scalar-relativistic CCSD(T) gives a homonuclear pair of neutral cobalt atoms in isolation (pair energy minus the sum of the isolated-atom energies, lowest state found) (remark: not checked against measurements) an interaction energy at a separation of 0.6 Å of 589.2 eV, an interaction energy at a separation of 0.7 Å of 322.7 eV, an interaction energy at a separation of 0.8 Å of 185.8 eV, an interaction energy at a separation of 0.9 Å of 109.1 eV, an interaction energy at a separation of 1 Å of 64.55 eV and an interaction energy at a separation of 1.1 Å of 38.01 eV.
scalar-relativistic ωB97M-V predicts that an isolated system of one neutral selenium atom and one neutral tellurium atom (pair energy minus the sum of the isolated-atom energies, lowest state found) (remark: not checked against measurements) has an interaction energy at a separation of 0.3 Å of 10458.8 eV, an interaction energy at a separation of 0.35 Å of 7108.9 eV, an interaction energy at a separation of 0.4 Å of 4996.1 eV, an interaction energy at a separation of 0.45 Å of 3517.1 eV, an interaction energy at a separation of 0.5 Å of 2551.9 eV and an interaction energy at a separation of 0.6 Å of 1450.7 eV.
scalar-relativistic r2SCAN gives an isolated system of one neutral antimony atom and one neutral gold atom (pair energy minus the sum of the isolated-atom energies, lowest state found) (remark: not checked against measurements) an interaction energy at a separation of 0.9 Å of 520.8 eV, an interaction energy at a separation of 1 Å of 330.9 eV, an interaction energy at a separation of 1.1 Å of 213.8 eV, an interaction energy at a separation of 1.2 Å of 138.7 eV, an interaction energy at a separation of 1.3 Å of 88.99 eV and an interaction energy at a separation of 1.4 Å of 56.34 eV.
scalar-relativistic MP2 predicts that an isolated pair of neutral P and Mo atoms (lowest electronic state found, relative to the separate atoms) (remark: not checked against measurements) has an interaction energy at a separation of 2 Å of -2.216 eV.